clean Co(0001), reaction CoCp2 → C10H9Co* + H* (by C-H scission; CoCp2 = bis(cyclopentadienyl)cobalt) at a full inhibitor layer of acetylacetone (enol) (bound by Hacac → C5H7O2* + ½ H2; 2.7 per nm²), 1.47 nm² cell
functional: r2SCAN+rVV10
remark: the inhibitors move aside, over an unknown barrier
Bader charge on the reacting Co atom in the transition state: 0.12 e
Bader charge on the reacting C atom in the transition state: -0.30 e
Bader charge on the reacting H atom in the transition state: -0.08 e

wz-CoO(0001) with 5.7 bridging OH nm⁻², as a model of the native oxide on cobalt, reaction Mo(NMe2)4 → Mo(NMe2)3* + NMe2* (with further changes of bonds; Mo(NMe2)4 = tetrakis(dimethylamido)molybdenum), 1.40 nm² cell
functional: r2SCAN+rVV10
Bader charge on the reacting Co atom in the transition state: 1.22 e
Bader charge on the reacting O atom in the transition state: -1.26 e
Bader charge on the reacting Mo atom in the transition state: 2.28 e
Bader charge on the reacting N atom in the transition state: -1.18 e